DFT results

Formula	Symmetry	Case	Theory	Remark	Result
orthorhombic Hf2GeSiO8	Cmm2	In at the Si position, 1-in-4 replacement	optB88-vdW	doubtful: it includes the strain energy of another functional's geometry	substitution energy E_sub 4.47 eV
tetragonal Al4Mg8Ba	I4/mmm	Cd at the Mg position (10-fold site), 1-in-32 replacement	HSE06	-	substitution energy E_sub -0.14 eV
(001) orthorhombic In2IrO6 surface	Pnnm	film 13.1 angstroms in thickness	r2SCAN+D3(BJ)-ATM	-	WF 4.96 eV
(10-10) trigonal MoVP2 surface	P-3m1	film 8.1 angstroms in thickness	r2SCAN	-	avg. NN distance rNN 2.343 Å; slab thickness between the outermost nuclei 7.362 Å; smallest interatomic separation 2.274 Å